{"compound": "MoTi2Mg", "space_group": "No. 123", "system": "(110) slab, 4.5 Å thin film", "method": "r²SCAN+rVV10", "remark": "doubtful: it includes the strain energy of another functional's geometry", "specific surface energy [J m-2]": 1.96}
{"compound": "HgScRbBr6", "space_group": "No. 149", "system": "(11-20) slab, 7.1 Å thin film", "method": "PET-OMAD-S (machine-learned potential)", "specific surface energy [J m-2]": 0.07}
{"compound": "GaIn5As2Sb4", "space_group": "No. 5", "system": "(100) slab, 6.7 Å thin film", "method": "PET-MAD-S 1.6+D3(BJ) (machine-learned potential)", "specific surface energy [J m-2]": 0.62}
{"compound": "ScYO3", "space_group": "No. 148", "system": "(10-11) slab, 13.6 Å thin film", "method": "PBEsol", "specific surface energy [J m-2]": 1.72}
{"compound": "NbTa2VC4", "space_group": "No. 166", "system": "(11-20) slab, 4.6 Å thin film", "method": "PBEsol", "specific surface energy [J m-2]": 3.63}
{"compound": "MnBaP2Se8", "space_group": "No. 147", "system": "(10-10) slab, 10.5 Å thin film", "method": "PBEsol", "specific surface energy [J m-2]": 0.13}
{"compound": "FeCaPN", "space_group": "No. 129", "system": "(100) slab, 5.4 Å thin film", "method": "HSE06", "remark": "doubtful: it includes the strain energy of another functional's geometry", "specific surface energy [J m-2]": 1.20}
{"compound": "Na2KCsTe2", "space_group": "No. 164", "system": "(10-10) slab, 18.5 Å thin film", "method": "HSE12", "remark": "doubtful: it includes the strain energy of another functional's geometry", "specific surface energy [J m-2]": 0.48}